Computed values

CdZn2SeTe2 [I-4m2], (100) surface, 10.7 Å film
functional: PBEsol+D3
conduction band minimum below the vacuum level: 3.81 eV

tetragonal Nb₂MoCu [P4/mmm, tetragonal], substitutional Hf on the Mo site (Hf(Mo)), 1 in 8
functional: PBEsol
ΔE_sub: 0.71 eV

orthorhombic BaSr₂O₃(100) surface [Immm, orthorhombic], 7.4 Å film
functional: PBEsol
conduction band minimum below the vacuum level: 1.14 eV

monoclinic Nb₂Te [C2/m, monoclinic], substitutional S on the Te site (S(Te)) (site 2 of 2), 1 in 12
functional: r2SCAN
lattice constant a: 14.61 Å
cell parameter along the b axis: 3.545 Å
c lattice constant: 9.586 Å
average distance from the impurity site to the 6 nearest atoms: 2.644 Å
change in average atomic volume: -1.146 %

RhCo [P4/mmm], (101) surface, 10.5 Å film
functional: LDA
mean density of states in a window of roughly ±0.2 eV centred on EF: 1.865 states/eV per atom
near-EF spin polarization: -9.25 %
maximum site-projected spin moment: 1.711 μB

tetragonal Ir₅CoAl₄(110) surface [P4/mmm, tetragonal], 6.3 Å film
functional: HISS
mean density of states in a window of roughly ±0.2 eV centred on EF: 0.331 states/eV per atom
near-EF spin polarization: -15.56 %
maximum site-projected spin moment: 2.527 μB

Sc8P2TeSeS4 [C2/m]
functional: SOGGA
remark: doubtful: it includes the strain energy of another functional's geometry
mixing energy relative to Sc₄PSeS₂ and Sc₄PTeS₂ in the Imma structure: -14.27 meV/atom

rhombohedral BaOsF₆(112̄0) surface [R3̄, rhombohedral], 11.2 Å film
functional: HSE06
calculated electronic band gap: 1.87 eV

monoclinic Hf₂S₃Te [C2/m, monoclinic], two-dimensional (2D) nanosheet, 4 layers
functional: HSE06+D3
cleavage energy: 0.27 J m⁻²

trigonal Li₆NCl₃(112̄0) surface [P3̄m1, trigonal], 7.2 Å film
functional: HSE06
surface energy γ: 0.41 J m⁻²

tetragonal Ca₂MgAu [P4/mmm, tetragonal], neutral Mg-site vacancy (V(Mg)), 32-atom cell, from the pure elements
functional: PBEsol
defect formation enthalpy ΔHf: 0.67 eV

hexagonal V₄NiGaC₂ [P6̄m2, hexagonal]
functional: r²SCAN+rVV10
mean density of states in a window of roughly ±0.4 eV centred on EF: 0.587 states/eV per atom

SnMoSe4 [Cm]
functional: OFR2
mean density of states in a window of roughly ±0.4 eV centred on EF: 0.493 states/eV per atom

trigonal Pb₆Se₅Te [P3̄m1, trigonal], substitutional Na on the Pb site (Na(Pb)) (site 1 of 3), 1 in 18
functional: LDA
remark: doubtful: it includes the strain energy of another functional's geometry
ΔE_sub: -0.65 eV

trigonal TaNbN [P3̄m1, trigonal], substitutional Zr on the Nb site (Zr(Nb)), 1 in 8
functional: r²SCAN+SOC
mean density of states in a window of roughly ±0.4 eV centred on EF: 0.424 states/eV per atom

monoclinic SrCa₃Zn₄O₈ [Pm, monoclinic]
functional: r2SCAN
mean bond length at the Sr site for 7-fold coordination: 2.543 Å
mean bond length at the Ca site for 7-fold coordination: 2.464 Å

monoclinic LaY₂ScP₄ [P2/m, monoclinic], neutral Sc self-interstitial (Scᵢ), 32-atom cell, from the pure elements
functional: r2SCAN
defect formation enthalpy ΔHf: 1.73 eV

monoclinic Fe₃CoP₄ [Pm, monoclinic], neutral P-site vacancy (V(P)) (site 3 of 4), 32-atom cell, from the pure elements
functional: PBEsol
defect formation enthalpy ΔHf: 3.58 eV

triclinic FrGaSSe [P1̄, triclinic]
functional: PBEsol
E_f: -0.99 eV per atom

delta-WN [P-6m2], Re substituting for W, 1 in 18
functional: PBEsol
mean density of states in a window of roughly ±0.4 eV centred on EF: 0.447 states/eV per atom

tetragonal LaAu₂GaSn(100) surface [P4/nmm, tetragonal], 9.1 Å film
functional: HISS+SOC
mean density of states in a window of roughly ±0.2 eV centred on EF: 0.447 states/eV per atom

monoclinic InAl₅As₆ [C2, monoclinic], substitutional Cd on the In site (Cd(In)), 1 in 4
functional: r2SCAN
lattice constant a: 12.84 Å
cell parameter along the b axis: 5.755 Å
c lattice constant: 8.103 Å
average distance from the impurity site to the 4 nearest atoms: 2.616 Å
change in average atomic volume: -0.059 %

trigonal SnPt₃SSe₇ [P3m1, trigonal], neutral Se-site vacancy (V(Se)) (site 4 of 7), 36-atom cell
functional: rVV10
mean density of states in a window of roughly ±0.4 eV centred on EF: 0.279 states/eV per atom

tetragonal AgCd₂AlO₄ [I4̄2m, tetragonal]
functional: HSE06
lattice constant a: 5.104 Å
c lattice constant: 8.848 Å
mass per unit volume: 6.103 g/cm³
mean nearest-neighbour distance: 1.953 Å
shortest interatomic distance: 1.769 Å

tetragonal TaNb₂W₅ [I4/mmm, tetragonal], substitutional Mo on the Ta site (Mo(Ta)), 1 in 4
functional: PBEsol
ΔE_sub: 0.10 eV

Sc4GeO8 [C2/m]
functional: r2SCAN
atomic volume: 11.9 A^3/atom

CdSnZnO3 [P21/m]
functional: PBEsol
average electron effective mass: 0.44 m_e

Sr6MgAg, (100) film, about 9 Å thick ({110} on the underlying tetragonal axes)
functional: PBEsol
mean density of states in a window of roughly ±0.2 eV centred on EF: 1.147 states/eV per atom

trigonal In₆NP₄As [P3m1, trigonal], neutral P-site vacancy (V(P)) (site 1 of 4), 36-atom cell, from the pure elements
functional: PET-OMat-S (machine-learned potential)
defect formation enthalpy ΔHf: 2.01 eV

tetragonal CaYPt₂(110) surface [P4/mmm, tetragonal], 9.8 Å film
functional: vdW-DF-C09
E_vac − EF: 2.75 eV

rhombohedral K₂ScTlCl₆ [R3, rhombohedral], substitutional Sr on the K site (Sr(K)) (site 1 of 2), 1 in 8
functional: AM05
remark: doubtful: it includes the strain energy of another functional's geometry
ΔE_sub: -0.10 eV

La2PtAl [R3m], (11-20) surface, 11.3 Å film
functional: MACE-MPA-0 (machine-learned potential)
surface energy γ: 0.87 J m⁻²